Compound & Symmetry & System & Method & Result \\
\hline
titanium disilicide & Fddd & isolated 1.07 nm thick (001) slab, a < b < c setting, 5 atomic planes, ordered Cl adatoms on the top face, coverage 5.1 nm⁻² & RPBE on rescaled r2SCAN geometries & N(EF) per atom of the conductor 0.351 states/(eV atom) \\
osmium monosilicide & Pm-3m & isolated 1.46 nm thick (110) slab, 7-atomic-layer-thick film & PBEsol + non-self-consistent spin-orbit coupling on rescaled r2SCAN geometries & N(EF) 0.335 states/(eV atom) \\
RuAl & Pm-3m & randomly placed Ta atoms on Al sites, 2.8 per 100 lattice sites, or 6% of the Al sites & r2SCAN on PBEsol geometries & N(EF) 0.74 states/(eV atom) \\
HfSi2 & Cmcm & free-standing 0.73 nm thick (001) film, 4 atomic layers & PBEsol + non-self-consistent spin-orbit coupling on rescaled r2SCAN geometries & N(EF) 0.360 states/(eV atom) \\